Task: estimate the r2SCAN+D3(BJ) result for As at the S position (site 6 of 6) in SnNbS3Se (space group P3m1) (1 in every 18 substituted).
Answer: density of states within about 0.4 eV of the Fermi energy 0.326 states/eV per atom

Q: What does r2SCAN+D3(BJ) give for ZrHfS2Se2 (space group C2/m)?
A: The hole effective mass (harmonic mean over directions) is 0.687 m_0.

Task: estimate the OFR2 result for Ti substituting for Hf (site 2 of 2) in Hf2Ta3VC6 (space group P3m1) (1 in 8).
Answer: density of states within about 0.4 eV of the Fermi energy 0.294 states/eV per atom

Task: estimate the r2SCAN-L result for NiBa2O4 (space group Fmmm).
Answer: density of states within about 0.4 eV of the Fermi energy 1.014 states/eV per atom

Task: estimate the r2SCAN-L result for Hf substituting for Ti (site 1 of 2) in Ti2TaNbC4 (space group P4mm) (1 in 8) (remark: doubtful: it includes the strain energy of another functional's geometry).
Answer: energy of substitution 0.05 eV

Task: estimate the PBEsol result for Pb2RuCaO6 (space group P21/c).
Answer: density of states within about 0.4 eV of the Fermi energy 0.386 states/eV per atom, degree of spin polarisation around EF 10.56 % and max. atomic spin moment ms 0.867 μ_B

Q: What does LDA give for Al2Fe5 (space group R-3m)?
A: The density of states within about 0.4 eV of the Fermi energy is 0.707 states/eV per atom, the degree of spin polarisation around EF is -35.70 % and the max. atomic spin moment ms is 2.495 μ_B.

Q: What does HSE06 give for a neutral Cu vacancy (site 3 of 3) in TaNbCu2Al2 (space group Amm2) (36-atom cell, from the pure elements) (remark: doubtful: it includes the strain energy of another functional's geometry)?
A: The defect formation energy is 1.79 eV.